Simulation summary

crystal	symmetry	system	functional	remark	result	experiment
Cd₄Mg₂S₃Se₃	P2/m	As atom occupying a Se lattice site (As_Se) (next to 2 Cd and 4 Mg), site fraction 1/6	HSE06 hybrid DFT	-	calculated largest spacing between adjacent energy levels near the Fermi level 0.240 eV; calculated electronic gap between occupied and empty levels 0.000 eV	-
Sn₆Ir₂CuRh₃Ba₃	F222	-	SG4	doubtful: it includes the strain energy of another functional's geometry	formation energy referenced to the I-4m2 phases of BaRhIrSn₂ and BaRhCuSn₂ 0.687 meV per atom	-
VSnPt2Se8	C2/m	sheet, 1 layer	rVV10	-	E_vac − E_F 5.6 eV	-
AlCu₂AuS₄	I-42m	Zn atom occupying an Al lattice site (Zn_Al), site fraction 1/4	SOGGA	doubtful: it includes the strain energy of another functional's geometry	substitutional energy 1.4 eV	-
(110)-oriented AlZnPdRh surface	P4mm	8.5-Å-thick slab	BLYP	-	E_vac − E_F 4.3 eV	-
ordered In₀.₃₇₅Ga₀.₆₂₅N	Pm	neutral vacant In site (Va_In) (site 1 of 3), cell size N_atoms = 32	HISS	-	calculated largest spacing between adjacent energy levels near the Fermi level 1.134 eV; calculated electronic gap between occupied and empty levels 1.134 eV; total spin magnetic moment of the cell 3 Bohr magnetons; maximum spin magnetic moment on a single atom 0.734 Bohr magnetons	-
(110)-oriented Mo₃Ta₅ surface	P4/mmm	4.5-Å-thick slab	r2SCAN meta-GGA	-	mean nearest-neighbor separation 2.599 Å; film thickness t from the outermost nuclear positions 2.169 Å; minimum nearest-neighbour distance 2.589 Å	-
(110)-oriented AlRuVTa surface	F-43m	4.4-Å-thick slab	PBEsol+SOC	-	magnetic moment per atom 0.6 μB/atom	-
γ′-GaSe	R-3m	-	HSE06+D3	-	calculated direct gap E_g,dir 1.764 eV	GaSe (phase not stated): smallest direct gap 2.0 eV (single crystal, 298 K, E0 reflection peak at zone centre, same for both polarizations)
SnAg₃Mg₄	R-3m	-	HSE06 hybrid DFT	-	average DOS within approximately ±0.4 eV of the Fermi level 0.237 states/eV per atom	-
Mo₂WS₃Se₃	P3m1	Bi atom occupying a Se lattice site (Bi_Se) (site 2 of 3), site fraction 1/12	r2SCAN+D3(BJ)-ATM	doubtful: the moment doesn't fit the electron count, so bands are partly filled on this k-mesh	total spin magnetic moment of the cell 0.755 Bohr magnetons; maximum spin magnetic moment on a single atom 0.110 Bohr magnetons	-
NiAs-type ScTe	P63/mmc	W substituting for Sc, 25% W	r2SCAN meta-GGA	-	lattice parameter a 4.354 Å; length of lattice vector c 6.165 Å; doped-site bond distance d_avg, averaged over the 6 nearest neighbours 2.768 Å; ΔV_atom/V_atom -1.576 %	-
phosphorus pentabromide (PBr₅)	Pbcm	neutral vacant P site (Va_P), cell size N_atoms = 48	r2SCAN0	-	calculated electronic gap between occupied and empty levels 1.751 eV; total spin magnetic moment of the cell 1 Bohr magnetons; maximum spin magnetic moment on a single atom 0.314 Bohr magnetons	-
Mg2NiAg	Fm-3m	(110) surface, 11.1 Å film	DFT (PBEsol)	-	E_vac − E_F 4.1 eV	-
MgNbOsGa	F-43m	neutral Nb-on-Mg antisite, 32-atom cell	r2SCAN meta-GGA	doubtful: the moment doesn't fit the electron count, so bands are partly filled on this k-mesh	total spin magnetic moment of the cell 1.667 Bohr magnetons; maximum spin magnetic moment on a single atom 0.715 Bohr magnetons	-
Ir₅WTi₆	Cmmm	neutral vacant Ir site (Va_Ir) (site 3 of 3), 36-atom cell, chemical potentials of the pure elements	DFT (PBEsol)	-	formation energy E_f 1.5 eV	-